DFT results

sphalerite-type Al0.75Sc0.25N in which compensating vacancies account for 4.17% of the cation positions and 4.17% of the N positions, stress-free, Al34Sc12N46 SQS supercell, one configuration
functional: r2SCAN+rVV10
volume per cation: 22.36 Å3

wurtzite Al0.75Sc0.25N doped with Ti (12.5% of cation sites), charge-compensated by cation vacancies (4.17% of cation sites), stress-free, single Al28Sc12Ti6N48 special quasirandom structure, lowest-barrier path found without constraints for polarization reversal in 48 formula units
functional: r2SCAN+rVV10
remark: the saddle is unconfirmed
VTS per cation: 21.68 Å3
c/a ratio in the transition-state geometry: 1.261
calculated energy band gap (at the transition state): 1.58 eV

polar o-phase of HfO2 (Pca2₁), biaxial strain +2% in the (001) film plane, domain-wall-free polarization switching through the t-phase
functional: r2SCAN+rVV10
remark: the tetragonal structure is no minimum here, so the path may pass by others
VTS per cation: 34.17 Å3
calculated energy band gap (at the transition state): 5.21 eV

cerium-doped HfO2 in the polar Pca2_1 phase, Ce on 18.8% of cation sites, cell relaxed to zero stress, single Hf26Ce6O64 SQS, all units switched together via the tetragonal structure
functional: r2SCAN+rVV10
VTS per cation: 34.48 Å3
calculated energy band gap (at the transition state): 2.40 eV

Be-doped wurtzite GaN with 12.5% cation substitution and compensating N vacancies on 4.17% of N sites, stress-free, Ga42Be6N46 SQS supercell, one configuration
functional: r2SCAN+rVV10
volume per cation: 22.06 Å3
ratio of the c to the a lattice parameter: 1.627
⟨u⟩: 0.3765

polar orthorhombic (Pca21) Hf0.5Zr0.5O2 with N on 6.25% of the anion sites and compensating vacancies on 3.12% of the O sites, stress-free, Hf16Zr16O58N4 SQS supercell, one configuration
functional: r2SCAN+rVV10
volume per cation: 33.52 Å3
average polar distortion amplitude per anion, measured from the fluorite positions: 0.226 Å

wurtzite GaN with Zn on 12.5% of the cation sites and Ti on 12.5% of the cation sites, stress-free, one quasi-random Ga36Zn6Ti6N48 cell, lowest unconstrained path found for polarization reversal in 48 formula units
functional: r2SCAN+rVV10
VTS per cation: 23.50 Å3
c/a ratio in the transition-state geometry: 1.626
calculated energy band gap (at the transition state): 1.58 eV

polar Pca2₁ phase of HfO2 with 6.25 cat.% Al and compensating vacancies on 1.56% of O sites, (001) film, -2% biaxial strain, one Hf30Al2O63 SQS, lowest-barrier unconstrained switching path found, 32 f.u.
functional: r2SCAN+rVV10
VTS per cation: 31.98 Å3
calculated energy band gap (at the transition state): 4.34 eV

rock salt AlN with Mg on 8.33% of the cation sites and Ta on 4.17% of the cation sites, stress-free, one quasi-random Al42Mg4Ta2N48 cell
functional: r2SCAN+rVV10
volume per cation: 17.00 Å3

titanium-doped HfO2 in the polar Pca2_1 phase, Ti on 12.5% of cation sites, (111) film, -2% biaxial strain, one Hf28Ti4O64 SQS
functional: r2SCAN+rVV10
volume per cation: 31.73 Å3
average polar distortion amplitude per anion, measured from the fluorite positions: 0.303 Å
mean in-plane stress (tensile positive): -8.8 GPa

orthorhombic antipolar HfO2 (space group No. 61, Pbca) containing silicon on 6.25% of its cation sites, -1% biaxial strain relative to the polar phase's (001) plane, lowest-energy orientation for this phase, one Hf30Si2O64 SQS cell
functional: r2SCAN+rVV10
volume per cation: 32.48 Å3
mean in-plane stress (tensile positive): 0.3 GPa

polar orthorhombic (Pca21) HfO2 with Zr on 25% of the cation sites, with the dopants filling adjacent cation planes in turn, normal to the polar phase's c axis, stress-free, Hf24Zr8O64 cell
functional: r2SCAN+rVV10
volume per cation: 33.30 Å3
average polar distortion amplitude per anion, measured from the fluorite positions: 0.286 Å

polar Pca2₁ phase of ZrO2 with 6.25 cat.% Sc and compensating vacancies on 1.56% of O sites, uniform cation-plane-crossing switching path through Pbcm (oxygen crosses), (001) film, ε_biax = +3%, one quasirandom Zr30Sc2O63 cell
functional: r2SCAN+rVV10
VTS per cation: 34.15 Å3
calculated energy band gap (at the transition state): 3.26 eV

rs-GaN with 4.17 cation% Ca and 2.08 cation% Nb, stress-free, Ga45Ca2NbN48 SQS supercell, one configuration
functional: r2SCAN+rVV10
volume per cation: 19.16 Å3

wurtzite-type GaN with scandium substituted on 25% of the cation sites, (0001) film, -2% biaxial strain, one Ga36Sc12N48 SQS, lowest-barrier unconstrained switching path found, 48 f.u.
functional: r2SCAN+rVV10
VTS per cation: 24.02 Å3
c/a ratio in the transition-state geometry: 1.690
calculated energy band gap (at the transition state): 2.71 eV

polar Pca2₁ phase of Hf0.5Zr0.5O2 with 6.25 cat.% La and compensating vacancies on 1.56% of O sites, (001) film, +2% biaxial strain, one Hf15Zr15La2O63 SQS
functional: r2SCAN+rVV10
volume per cation: 35.14 Å3
average polar distortion amplitude per anion, measured from the fluorite positions: 0.251 Å
mean in-plane stress (tensile positive): 7.5 GPa